* anatase cell of 24 TiO2 units in which yttrium replaces 2 of the titanium atoms and 1 oxygen atom is missing, stress-free Pm cell, most stable ordering found, in the frame of the ideal anatase cell with a ≤ b: PBEsol on r2SCAN+rVV10 geometries (remark: this method missed its lab check) clamped-ion permittivity ε∞,a 6.17, ion-clamped dielectric constant along b 6.39, optical permittivity ε∞ along c 5.83
* homogeneous gas-phase protolytic reaction between TiHCl3 and H2 producing TiH2Cl2 and HCl: collision-limit rate theory on PBE0-D3(BJ)//ωB97X-D3(BJ) (remark: the same calculation in ωB97M-V missed its lab check on rates; no saddle was found, and the real rate may be far lower) log10 k∞ at 100 °C (upper limit, k∞ in cm³ molecule⁻¹ s⁻¹) -33.7, log10 k∞ at 200 °C (upper limit, k∞ in cm³ molecule⁻¹ s⁻¹) -28.2, log10 k∞ at 300 °C (upper limit, k∞ in cm³ molecule⁻¹ s⁻¹) -24.6, log10 k∞ at 400 °C (upper limit, k∞ in cm³ molecule⁻¹ s⁻¹) -22.1
* gas-phase reaction Ga(CF3)Cl2 → GaCl2 + CF3: a collision-limit estimate on ωB97M(2)//PBE0-D3(BJ) (remark: not checked against measurements) log10 of an upper bound on the high-pressure rate constant in s⁻¹ at 200 °C -12.2, log10 of an upper bound on the high-pressure rate constant in s⁻¹ at 300 °C -6.8, log10 of an upper bound on the high-pressure rate constant in s⁻¹ at 400 °C -3.0
* the reaction MoF6* → MoF5* + F* on Mo/Si-terminated tetragonal MoSi2(110): r2SCAN+rVV10//rev-vdW-DF2 (remark: this method puts whole depositions too far uphill) reaction energy with each species adsorbed separately -1.55 eV
* wurtzite AlN (#186), Co at an interstitial site, 1 × 10^20 defects per cm^3, each with charge +1 and 2 unpaired electrons, no phonon scattering by free carriers: r2SCAN + T-matrix and Boltzmann transport (remark: this method missed its lab check on dopants that give free carriers; the defect's scattering is probably a little low; leaves out scattering by the defect's spin or reorientation) mean phonon relaxation rate due to defect scattering at 2 THz 0.76 ns⁻¹, mean phonon relaxation rate due to defect scattering at 3 THz 5.9 ns⁻¹, mean phonon relaxation rate due to defect scattering at 4 THz 72 ns⁻¹, mean phonon relaxation rate due to defect scattering at 6 THz 140 ns⁻¹, mean phonon relaxation rate due to defect scattering at 8 THz 110 ns⁻¹, mean phonon relaxation rate due to defect scattering at 12 THz 120 ns⁻¹
* diamond cubic Si (#227), substitutional Au neighboring substitutional Bi, total spin moment of 0 μB in the 0 charge state and 1 μB in the -1 charge state: DD-r2SCAN (remark: the spin is unsure; such values missed their lab check) vertical emission energy for radiative capture of an electron by the defect in charge state 0 0.35 eV, vertical photoionisation energy for electron release from charge state -1 0.56 eV, vertical emission energy for radiative capture of a hole by the defect in charge state -1 0.59 eV, optical ionization energy (vertical) for hole detrapping from charge 0 0.79 eV
* siloxane-reconstructed bare α-quartz SiO2(0001) after addition of HF at 7.0 nm⁻², recoil ejection of H2O from the surface, non-covalently held H2O, kicked as one body along the outward surface normal, O depth 0.60 Å from the topmost atom, 1.44 nm² cell, 0 K: RPBE on r2SCAN geometries (remark: not checked against measurements) frozen-fragment dissociation energy for loss of neutral H2O 0.50 eV
* amorphous In-Ga-Zn-O (In:Ga:Zn = 3:2:1), O atom (bonded to 2 In and 1 Ga; 2.68 Å from the defect) at an O vacancy holding one H (charge +1; as H on metal; the missing O was bonded to 1 In and 2 Ga; nearest metals Ga at 1.7 Å, Ga at 2.1 Å, In at 2.5 Å, Ga at 3.0 Å and Zn at 3.6 Å): r2SCAN (remark: such values missed their lab check; a learned potential made the glass) ¹⁷O NMR quadrupolar coupling parameter C_Q 5.39 MHz, ηQ 0.25